Calculations on ordered Hf₀.₅Ti₀.₅S₂ (P2/m) (+1.5% shear strain between [010] and [001]) with PBE+D3(BJ) yield an E_strained − E_unstrained of 0.841 meV atom⁻¹ and a tangential stress of 0.908 GPa.

With PET-OMat-S (machine-learned potential), we obtain for a nanosheet of C (+4.8% biaxial strain in its plane) an E_strained − E_unstrained of 137.6 meV atom⁻¹ and a mean in-plane stress (σ_xx + σ_yy)/2 (negative in compression) of 15.67 N/m.

With PET-OMat-S (machine-learned potential), we obtain for SnSi₂Ge₃ (I-4m2) (+1.5% biaxial strain in the (001) plane) an E_strained − E_unstrained of 3.332 meV atom⁻¹ and an average in-plane stress (tensile positive) of 1.414 GPa.

With PET-OMat-S (machine-learned potential), we obtain for ordered Cd₀.₅Zn₀.₅Te (R3m) (-1.2% biaxial strain in the (0001) plane) an E_strained − E_unstrained of 2.267 meV atom⁻¹ and an average in-plane stress (tensile positive) of -0.929 GPa.

Calculations on PbSiGe2 (P3m1) (+1.5% biaxial strain in the (0001) plane, other dimensions held) with PET-MAD-S 1.6 (machine-learned potential) yield an E_strained − E_unstrained of 4.667 meV atom⁻¹ and an average in-plane stress (tensile positive) of 1.836 GPa.

Calculations on a nanosheet of ordered In₀.₅AlGa₀.₅Se₃ (+3.6% biaxial strain in its plane) with PET-OMat-S (machine-learned potential) yield an E_strained − E_unstrained of 20.04 meV atom⁻¹ and a mean in-plane stress (σ_xx + σ_yy)/2 (negative in compression) of 2.921 N/m.

Calculations on ordered Ge₀.₂₅Si₀.₇₅C (P3m1) (+1.5% uniaxial strain along [0001]) with PET-OMat-S+D3(BJ) (machine-learned potential) yield an E_strained − E_unstrained of 3.589 meV atom⁻¹ and an axial stress under uniaxial loading (tensile positive) of 7.272 GPa.

Calculations on ordered ZnS₀.₅Se₀.₅ (P-4m2) (+2.4% uniaxial strain along [001], other dimensions held) with PBE yield an E_strained − E_unstrained of 3.040 meV atom⁻¹ and an axial stress under uniaxial loading (tensile positive) of 2.022 GPa.

Calculations on K₄ZnP₂ (R-3m) (+1.5% biaxial strain in the (0001) plane) with PET-OMat-S (machine-learned potential) yield an E_strained − E_unstrained of 1.752 meV atom⁻¹ and an average in-plane stress (tensile positive) of 0.515 GPa.

Calculations on Pb₃HfTi₂O₉ (P-3m1) (-3% biaxial strain in the (10-10) plane) with MACE-MPA-0 (machine-learned potential) yield an E_strained − E_unstrained of 19.81 meV atom⁻¹ and an average in-plane stress (tensile positive) of -8.452 GPa.

With MACE-MPA-0 (machine-learned potential), we obtain for NiAs-type PtSn (P6₃/mmc) (-3% uniaxial strain along [11-20], other dimensions held) an E_strained − E_unstrained of 9.479 meV atom⁻¹ and an axial stress under uniaxial loading (tensile positive) of -4.905 GPa.

Calculations on Ge3Si5 (Pmm2) (+4.5% biaxial strain in the (001) plane) with GFN1-xTB (tight binding) yield an E_strained − E_unstrained of 31.06 meV atom⁻¹ and an average in-plane stress (tensile positive) of 4.552 GPa.

With GFN1-xTB (tight binding), we obtain for In2AsP (P3m1) (+1% biaxial strain in the (0001) plane) an E_strained − E_unstrained of 1.753 meV atom⁻¹ and an average in-plane stress (tensile positive) of 1.033 GPa.

With MACE-MPA-0 (machine-learned potential), we obtain for WMoRu6 (P-6m2) (-4.5% biaxial strain in the (11-20) plane, other dimensions held) an E_strained − E_unstrained of 171.7 meV atom⁻¹ and an average in-plane stress (tensile positive) of -47.16 GPa.

With GFN1-xTB (tight binding), we obtain for a nanosheet of ordered ZrS₀.₂₅Se₁.₇₅ (-1.5% biaxial strain in its plane) an E_strained − E_unstrained of 3.911 meV atom⁻¹ and a mean in-plane stress (σ_xx + σ_yy)/2 (negative in compression) of -0.993 N/m.

With Vashishta (force field), we obtain for low quartz (SiO₂) (+1% biaxial strain in the (0001) plane) an E_strained − E_unstrained of 0.573 meV atom⁻¹ and an average in-plane stress (tensile positive) of 0.730 GPa.